Calculated properties

Calculations on cubic Pb15CrTe16 in Im-3m with HSEsol yield a volume of 32.7 Å³ per atom.